Compound  Symmetry  Case  Functional  Remark  Result
cubic PbS(100)/tetragonal Ba₂ZnN₂(001) interface, coincidence cell 2  -  -  r2SCAN+rVV10  -  work of separation 0.664 J/m²; shortest distance across 2.21 Å; interface dipole 1.84 eV
tetragonal CrO₂(110)/monoclinic Ta₂Te₃(20-1) interface  -  -  r2SCAN+rVV10  -  work of separation 0.465 J/m²; shortest distance across 2.44 Å; contact potential 1.36 eV
Pmmn TaNi3(010) on F-43m AlSb(110)  -  -  r2SCAN+rVV10 with HSE06 band edges  this method failed a lab check: a barrier's change between two metals on one substrate  electron barrier 1.07 eV; hole barrier 0.488 eV
VW  Pm-3m, no. 221  partner: MgO(001)  r2SCAN+rVV10  -  work of adhesion to MgO(001) by r2SCAN+rVV10 2.49 J/m²
cubic LiCl(100)/cubic GaAs(100) interface  -  -  r2SCAN+rVV10 with HSE06 band edges  -  valence offset (film less substrate) -3.64 eV; conduction offset (film less substrate) 2.94 eV
Pnma SrRuO3(100) on Pm-3m LaAlO3(110)  -  -  r2SCAN+rVV10  -  shortest distance across 1.91 Å; interface dipole -0.187 eV
orthorhombic InVO₄(001)/monoclinic BiScO₃(010) interface  -  -  r2SCAN+rVV10  -  work of separation 1.34 J/m²; shortest distance across 2.07 Å; interface dipole 0.676 eV
cubic NaBr(100)/tetragonal MgSiAs₂(110) interface, coincidence cell 3  -  -  r2SCAN+rVV10 with HSE06 band edges  -  valence offset (film less substrate) -2.33 eV; conduction offset (film less substrate) 1.25 eV